Computed values

## Ti-doped Zn₂SnO₄ (P₄₁₂₂), 12.5% Ti_Zn, 3.1×10²¹ cm⁻³, periodic supercell, dopant charge state q = 0, site next to 6 O, undoped r2SCAN cell parameters, SOC not included
r2SCAN results
remark: not checked against measurements; one dopant per cell can't show mixed charge states
number of delocalised electrons contributed per dopant: 1

## O vacancy near the interface of amorphous Al₂O₃ on single-layer WSe₂, site in the amorphous Al₂O₃ film, 5.5 Å off interface 2, CN = 3 (Al)
r2SCAN+rVV10 results
remark: one site in one model; includes a wider rearrangement of the stack; an unsure charge correction; a lower structure may be missing; the same calculation in HSE06 missed its lab check
E(+2/0) − Ev, 1L-WSe₂: 1.19 eV

## MoOCl₄* → MoOCl₃* + Cl* on Mo(321) precovered with 7.2 Cl/nm², periodic surface cell of 1.11 square nanometres
harmonic transition-state theory on RPBE//rev-vdW-DF2 results
remark: an adsorbed state may be short-lived; it may split as it lands; the saddle has no imaginary mode on a rigid slab; the layer rearranges into a higher form than its reference, and a lower one may exist; may be too fast, as any rise to the separated fragments isn't counted; the reactant is unbound in this method, so this means little
log10 of the forward rate coefficient in s⁻¹ at 200 °C: 11.2
log10 of the forward rate coefficient in s⁻¹ at 300 °C: 11.6
log10 of the forward rate coefficient in s⁻¹ at 400 °C: 11.8

## Ta (Im3̄m, no. 229), cobalt on the tantalum sublattice at the γus configuration for (110) slip by 1/2[11̄1]
RPBE on r2SCAN geometries results
remark: not checked against measurements; this method finds another magnetic state
segregation energy at the site closest to the fault plane (negative = bound): -0.030 eV